{"formula": "VIr2Al8", "sg": "Immm", "xc": "r²SCAN", "interband ε2 (3 eV)": 21, "interband ε2 (5 eV)": 13}
{"formula": "FeRh3Zn2", "sg": "P4/mmm", "xc": "r²SCAN", "interband ε2 (0.5 eV)": 47, "interband ε2 (0.75 eV)": 39, "interband ε2 (1 eV)": 33, "interband ε2 (1.25 eV)": 24, "interband ε2 (1.5 eV)": 25, "interband ε2 (2 eV)": 23}
{"formula": "Pd3CuGa2", "sg": "Ibam", "xc": "r²SCAN", "interband ε2 (0.5 eV)": 49, "interband ε2 (0.75 eV)": 16, "interband ε2 (1 eV)": 8.5, "interband ε2 (1.25 eV)": 15, "interband ε2 (1.5 eV)": 27, "interband ε2 (2 eV)": 22}
{"formula": "Pd2Ag8Au", "sg": "C2/m", "xc": "r²SCAN", "interband ε2 (3 eV)": 6.0, "interband ε2 (5 eV)": 4.1}
{"formula": "Mg6ZnIn5", "sg": "P2/m", "xc": "r²SCAN", "interband ε2 (3 eV)": 6.2, "interband ε2 (5 eV)": 1.2}
{"formula": "Mg5Pt", "sg": "P-62m", "xc": "r²SCAN", "interband ε2 (0.5 eV)": 74, "interband ε2 (0.75 eV)": 40, "interband ε2 (1 eV)": 20, "interband ε2 (1.25 eV)": 15, "interband ε2 (1.5 eV)": 18, "interband ε2 (2 eV)": 27}
{"formula": "Hf4Ni15Sn", "sg": "P4/mmm", "xc": "r²SCAN", "interband ε2 (3 eV)": 21, "interband ε2 (5 eV)": 8.5}
{"formula": "PtCu2Zn", "sg": "Pmmn", "xc": "r²SCAN", "interband ε2 (0.5 eV)": 99, "interband ε2 (0.75 eV)": 50, "interband ε2 (1 eV)": 23, "interband ε2 (1.25 eV)": 16, "interband ε2 (1.5 eV)": 14, "interband ε2 (2 eV)": 17}